DFT results

formula  space group  system  theory  remark  result
TiGeSi(010)  C2/c  4.2 Å thick  GGA-PBEsol  -  density of states within about 0.2 eV of the Fermi energy 0.771 states/eV per atom
ordered NbAs0.5P0.5(010)  Imm2  5.1 Å thick  r²SCAN  -  density of states within about 0.2 eV of the Fermi energy 0.783 states/eV per atom
Ta3VSe8  C2/m  freestanding sheet, 1L  r²SCAN  -  density of states within about 0.2 eV of the Fermi energy 0.398 states/eV per atom; spin polarization around the Fermi energy -13.10 %; maximum local spin moment 1.433 Bohr magnetons
MgPb(001)  C2/m  10.7 Å thick  r2SCAN+rVV10  -  density of states within about 0.2 eV of the Fermi energy 0.439 states/eV per atom
IrCoGeSi  P21  -  revPBE  doubtful  density of states within about 0.2 eV of the Fermi energy 0.258 states/eV per atom
TaC  -  film, in (001) orientation,, ~11 Å thick, outermost Ta replaced by Hf  revPBE  -  density of states within about 0.2 eV of the Fermi energy 0.312 states/eV per atom
FeB-type HfSi  Pnma  (100) surface, 10.3 Å film  r²SCAN  -  density of states within about 0.2 eV of the Fermi energy 0.435 states/eV per atom
TiTaNbC3(110)  I4mm  8.9 Å thick  GGA-PBE  -  density of states within about 0.2 eV of the Fermi energy 0.257 states/eV per atom
Ti2MoAl  Fm-3m  (110) surface, 4.4 Å film  GGA-PBEsol  -  density of states within about 0.2 eV of the Fermi energy 1.574 states/eV per atom
Th2Ag(101)  I4/mcm  9.1 Å thick  r²SCAN  -  density of states within about 0.2 eV of the Fermi energy 1.252 states/eV per atom
PtGe4  P4/nbm  (100) surface, 12.0 Å film  GGA-PBEsol  -  density of states within about 0.2 eV of the Fermi energy 0.445 states/eV per atom
W3Ag(010)  Cmmm  8.8 Å thick  GGA-PBE  -  density of states within about 0.2 eV of the Fermi energy 0.839 states/eV per atom